- Sc2Pt3Si2 in Pbam: r2SCAN meta-GGA first-neighbor distance r(Pt–Si) 2.40 Å, first-neighbor distance r(Sc–Si) 2.82 Å
- ErRh₂B₂C in I4/mmm, #139: r2SCAN meta-GGA first-neighbor distance r(B–C) 1.49 Å, first-neighbor distance r(Rh–B) 2.17 Å, first-neighbor distance r(Er–C) 2.65 Å
- Ba₂SrSi₆ in P6/mmm, #191: r2SCAN meta-GGA shortest Si–Si bond length 2.37 Å, first-neighbor distance r(Sr–Si) 3.44 Å, first-neighbor distance r(Ba–Si) 3.45 Å
- CaZn2Si2 in I4/mmm: r2SCAN meta-GGA shortest Si–Si bond length 2.34 Å, first-neighbor distance r(Zn–Si) 2.50 Å, first-neighbor distance r(Ca–Si) 3.20 Å
- C₇H₁₂ClNO₆ in P-1, #2: r2SCAN+rVV10 first-neighbor distance r(H–O) 0.97 Å, first-neighbor distance r(H–N) 1.04 Å, first-neighbor distance r(C–H) 1.08 Å, first-neighbor distance r(C–O) 1.25 Å, shortest C–C bond length 1.37 Å, first-neighbor distance r(H–Cl) 2.00 Å
- C₈H₉NO in P-1, #2: r2SCAN+rVV10 first-neighbor distance r(H–N) 1.03 Å, first-neighbor distance r(C–H) 1.08 Å, first-neighbor distance r(C–O) 1.24 Å, shortest C–C bond length 1.39 Å
- Rb₃AuAt₂ in Immm, #71: r2SCAN+rVV10 first-neighbor distance r(Rb–Au) 3.48 Å, first-neighbor distance r(Rb–At) 3.67 Å
- SrAgGaF6 in P-31c: r2SCAN meta-GGA first-neighbor distance r(Ga–F) 1.90 Å, first-neighbor distance r(Sr–F) 2.46 Å, first-neighbor distance r(Ag–F) 2.47 Å
- Lu₄(Te₄O₁₀)(SO₄)₄ in P-1, #2: r2SCAN meta-GGA first-neighbor distance r(S–O) 1.47 Å, first-neighbor distance r(Te–O) 1.81 Å, first-neighbor distance r(Lu–O) 2.08 Å
- Zr₆Rh₂N in C2/m, #12: r2SCAN meta-GGA first-neighbor distance r(Zr–N) 2.25 Å, first-neighbor distance r(Zr–Rh) 2.62 Å
- Ti₂Co₅GaB₂ in P4/mbm, #127: r2SCAN meta-GGA first-neighbor distance r(Co–B) 2.03 Å, first-neighbor distance r(Co–Ga) 2.44 Å, first-neighbor distance r(Ti–B) 2.44 Å
- Ti₃Tc₂Ag in P4/mmm, #123: r2SCAN meta-GGA first-neighbor distance r(Ti–Tc) 2.61 Å, first-neighbor distance r(Ti–Ag) 2.88 Å